At the SevenNet-0+D3(BJ) (machine-learned potential) level, Na5HCl3F (Cm) shows a transverse sound velocity v_t of the polycrystalline aggregate of 2.673 km s⁻¹ and an elastic-constant Debye temperature T_D of 333.6 K.
According to GGA-PBEsol, Zr2TaMoC4 (R3m) (remark: without LO-TO splitting) has a highest optical phonon frequency at Γ of 683 cm⁻¹.
At the r²SCAN+D3(BJ) level, a neutral Mo-on-Ti antisite defect (Mo_Ti) (6-fold site) in ordered TiMoS3.5Te0.5 (P3m1) (36-atom supercell, elemental reference states) shows an E_f of 1.69 eV.
At the GGA-PBEsol level, the FeCo2Al3(101) surface (P4/mmm) (8.0 Å thick layer) shows a surface energy σ of 2.81 J/m².